Simulation summary

Formula & Symmetry & System & Method & Remark & Result \\
\hline
rhombohedral CrO$_3$V & R3c & - & r²SCAN+U+rVV10 & - & density 5.09 g/cm³; E$_{hull}$ (compound itself excluded from the hull) 8 meV/atom \\
RhNb8Mo3O32 & P1 & (01-2) surface & r2SCAN & - & E$_{surf}$ 0.56 J m-2 \\
B20 GeRu & P2$_1$3 & - & PBEsol & - & cell volume per atom 14.1 Å³ per atom \\
Ta3Al & Cmcm & (110) surface & r2SCAN & on (110), N next to Al and Ta, H to Ta & energy of dissociatively adsorbed NH$_3$ with adjacent fragments, using the r²SCAN functional -2.52 eV \\
orthorhombic BeO$_2$Zn & Pna2$_1$ & - & derived from HSE06, and from the study of doping limits (r²SCAN, against HSE06's band edges) & - & separation of the n-type and p-type Fermi-level pinning energies 4.09 eV \\
monoclinic Al$_4$Ba$_6$O$_{15}$Sc$_2$ & P2/c & - & r2SCAN & - & modulus of rigidity 63 GPa; elastic modulus 159 GPa \\
HfMoGe & Pnma & (001) surface & PBEsol & - & electron work function 4.39 eV \\
tetragonal CrCuO$_6$Sb & P4$_2$nm & - & r²SCAN+U & - & density 6.01 g/cm³; E$_{hull}$ (compound itself excluded from the hull) 55 meV/atom \\